Compound, Symmetry, Case, Functional, Remark, E_surf [J m-2]
(40-1) NbO4Zr surface, "C2/m, no. 12", -, r²SCAN, -, 1.04
(0001) Co9HoMg2 surface, "R-3m, no. 166", -, r²SCAN, -, 1.79
(01-1) MoO12Se3Y2 surface, "P-1, no. 2", -, r2SCAN+rVV10, -, 0.61
(10-1) CdCu2S3SeSn surface, "Cm, no. 8", -, r²SCAN, may be polar, 0.48
(010) Al10Fe2Th surface, "Cmcm, no. 63", -, r²SCAN, -, 1.33
(011) N4OTi5 surface, "Immm, no. 71", -, r²SCAN, -, 1.59
(100) CdI4Li2 surface, "Pnma, no. 62", -, r2SCAN+rVV10, -, 0.18
(100) AlFe8 surface, "I4/mmm, no. 139", -, r²SCAN, -, 2.26
(114) Cu4Lu3Si4 surface, "Immm, no. 71", -, r²SCAN, -, 1.66
(103) ordered HgGe0.5Si0.5As2 surface, "I-4, no. 82", -, GGA-PBEsol, -, 0.54
(411) anti-Th3P4-type Nd4Sb3 surface, -, -, r2SCAN+rVV10, -, 1.14
(105) CaCo2Si2 surface, "I4/mmm, no. 139", non-spin-polarized, r²SCAN, -, 1.63
(40-1) ordered TeBr0.5Cl0.5 surface, "C2/m, no. 12", -, r2SCAN+rVV10, -, 0.17
(210) cesium selenide surface, "Pnma, no. 62", -, r2SCAN+rVV10, -, 0.31
(10-11) Tm2Zn17 surface, "R-3m, no. 166", -, r²SCAN, -, 1.26
α-WB, I41/amd, (110) surface, r²SCAN, -, 2.49
Gd2Os3Al, P63/mmc, (0001) surface, r²SCAN, -, 1.61
(111) Ni4P2Ta surface, "P42/mnm, no. 136", non-spin-polarized, r²SCAN, -, 1.95
(120) calcium thiogallate surface, "P21/c, no. 14", -, r²SCAN, -, 0.48
(201) C2V5 surface, "C2/m, no. 12", -, r²SCAN, -, 2.99
Ga5As3Se3, Pmm2, (010) surface, r²SCAN, -, 0.63
(041) phosphorus pentaselenide surface, "P21/c, no. 14", -, r2SCAN+rVV10, -, 0.19
Ba2Si, Pnma, (100) surface, r²SCAN, -, 0.52
(11-2) CdGaLiS3 surface, "Cm, no. 8", -, r²SCAN, -, 0.55
(310) O5Pb2Te surface, "C2/c, no. 15", -, r²SCAN, perhaps lowered by a distortion, 0.48
(101) chalcopyrite lithium gallium telluride surface, -, -, r²SCAN, -, 0.36
CdAl4As4Se, R3m, (11-23) surface, r²SCAN, may be polar, 0.84
Sr2InNbO6, P21/c, (111) surface, r²SCAN, perhaps lowered by a distortion, 1.26
(30-31) BaSn3 surface, "P63/mmc, no. 194", -, r²SCAN, -, 0.42
(130) NSc3Si surface, "Cmcm, no. 63", -, r²SCAN, -, 1.29
(001) Bi2Ga2Sn surface, "I4/mmm, no. 139", -, r2SCAN+rVV10, -, 0.40
(100) AlMg2Pd5 surface, "Pbam, no. 55", -, r²SCAN, -, 1.63